First-principles data

We ran r2SCAN meta-GGA on OsLiCsH6 (Cm, monoclinic) and found that its ΔE(VB1–VB2) is 0.17 eV. We ran r2SCAN+rVV10 on GaInF4 (C2/c, monoclinic) and found that its atomic volume is 18.4 A^3/atom. When AlCoY3 (C2/m, monoclinic) is calculated with r2SCAN meta-GGA, the mean sphere-integrated spin moment per Co atom is 1.14 Bohr magnetons. We ran r2SCAN meta-GGA on Ba2Ag4GaSn3 (P-4m2) and found that its Drude plasma energy ħΩ_p is 4.65 eV, its v_F,rms is 6.78 ×10⁵ m/s, its product of electrical resistivity ρ and carrier mean free path λ is 15.9 ×10⁻¹⁶ Ω m², its lowest Drude plasma frequency is 3.88 eV, its highest plasma frequency ω_p in any direction is 5.00 eV and its ρ × λ (best axis) is 13.7 ×10⁻¹⁶ Ω m².